Computed values

[r2SCAN+rVV10] a shorted capacitor of polar (Pca21) Hf0.5Zr0.5O2 (001) between Ti-ended TiN(111) electrodes, 8 cation planes thick, ordered alloy, rock-salt TiN strained to fit the film, abrupt single-domain model, polarization counted from cubic fluorite, with Hf in place of all the outermost cations at its top interface, polarized away from the top interface, planes counted from the interface that the polarization points away from (remark: not checked against measurements; the film became distorted at an interface): mean cation Bader charge in cation plane 7 = 2.54 e, mean cation Bader charge in cation plane 8 = 1.96 e
[r2SCAN+rVV10] V(111)/wz-AlN(0001)/V(111) heterostructure under short-circuit conditions, 8 cation planes thick, bcc V strained to fit the film, abrupt single-domain model, planes counted from the interface that the polarization points away from (remark: not checked against measurements; an electrode reconstructed): mean cation Bader charge in cation plane 7 = 2.40 e, mean cation Bader charge in cation plane 8 = 1.94 e